| crystal | system | method | remark | VBM depth below vacuum [eV] |
|---|---|---|---|---|
| Al6TeSe3S2 | sheet | r²SCAN | doubtful | 6.06 |